initially clean Si(100)-p(2×2) buckled-dimer surface with F at a coverage of 13.5 × 10¹⁴ cm⁻², one impact of a neutral 25 eV H atom, incident along the normal, on a line that passes 0.72 Å from F 1.0 Å above the top and 1.81 Å from Si 0.2 Å below the top, slab at 0 K, depths below the host's highest atom, negative above it / r²SCAN molecular dynamics (remark: one trajectory, not a mean) / substrate kinetic energy Ek at 5.7 fs 0.09 eV / substrate kinetic energy Ek at 6.6 fs 0.11 eV / substrate kinetic energy Ek at 12.5 fs 0.53 eV / substrate kinetic energy Ek at 15.4 fs 1.44 eV / substrate kinetic energy Ek at 25.3 fs 1.44 eV / substrate kinetic energy Ek at 34.7 fs 1.69 eV